Task: estimate the r²SCAN+U result for BaMgTiF7 in P21/c.
Answer: energy above hull 1 meV/atom and density 4.28 g/cm³

Task: estimate the r²SCAN+rVV10 result for C13H17NO3S3 in P-1, no. 2.
Answer: energy above hull 173 meV/atom, cohesive energy 4.60 eV/atom and density 1.57 g/cm³